Computed values

According to SevenNet-0 (machine-learned potential), Na4NpO5 [I4/m] has an incompressibility of 47 GPa.
At the rVV10 level, Mn2MoSeTe5 [Cm, monoclinic] (remark: doubtful) shows a volume per atom of 25.1 Å³/atom.
According to r2SCAN, IrCo3Ag [R3m] has a magnetic moment of 1.29 μ_B/atom.
At the r2SCAN level, GaVO4 [I41/a] (remark: doubtful: a label or description may not fit the structure that was computed) shows a mass per unit volume of 4.300 g/cm^3 and a unit-cell edge length c of 14.64 angstrom.
At the HSE06 level, CsNaBi2Ti4O12 [Amm2] (-1.5% biaxial strain in the (001) plane) shows a volume per atom of 14.0 Å³/atom.
At the HSE06 level, AlAuV2 [I4/mmm, tetragonal] shows a volume per atom of 14.3 Å³/atom.
At the vdW-DF level, PtSnSe3 [C2/m] shows an effective mass of electrons of 0.31 m0.
At the PET-OMat-S (machine-learned potential) level, CdCo6Hf4Mg3 [Pm, monoclinic] (remark: without LO-TO splitting) shows a highest-frequency Γ mode without LO–TO splitting of 317 cm-1.
According to r2SCAN, CuGaTi2S6 [R3] (remark: doubtful) has a harmonic average of the effective mass of holes over crystal directions of 0.780 m0.
At the PET-OMAD-S (machine-learned potential) level, Al4As4GaP [Imm2, orthorhombic] shows a Hill shear modulus of 36.91 GPa, a VRH-averaged elastic modulus E of 93.99 GPa, a Hill-averaged Poisson ratio of 0.273, an empirically estimated Vickers hardness of 5.573 GPa, a longitudinal sound velocity v_l (polycrystalline) of 5.595 km s⁻¹ and a transverse sound velocity v_t of the polycrystalline aggregate of 3.125 km s⁻¹.
According to r2SCAN, Sc4SnTe3 [Pm-3m, cubic] has a volume per atom of 25.5 Å³/atom.
At the HSE06+D3 level, CClP [I4mm, tetragonal] shows a calculated direct band gap of 4.674 eV, a C11 of 2.42 GPa, a C12 of 3.45 GPa, a C13 of 1.42 GPa, a C33 of 5.66 GPa and a C44 of -0.84 GPa.
According to PET-OMat-S+D3(BJ) (machine-learned potential), Hg3S4Se2Zn3 [P3m1, trigonal] (uniaxially strained by +0.75% along [11-20]) has an energy relative to the unstrained structure of 0.213 meV per atom and a σ (uniaxial, tension positive) of 0.386 GPa.
At the PBEsol level, InMg2N4Sb [Pmn21, orthorhombic] shows an effective mass of electrons of 0.14 m0.
At the PET-OMat-S (machine-learned potential) level, BFe6Si2 [P-62m, hexagonal] ((0001) biaxial strain, ε = +3%) shows an energy relative to the unstrained structure of 18.71 meV per atom and a mean in-plane stress (negative in compression) of 8.988 GPa.
At the MACE-MPA-0 (machine-learned potential) level, Y2SiMoO8 [I-4] shows a C11 of 208.4 GPa, a C12 of 187.1 GPa, a C13 of 98.37 GPa, a C33 of 229.6 GPa and a C44 of 26.69 GPa.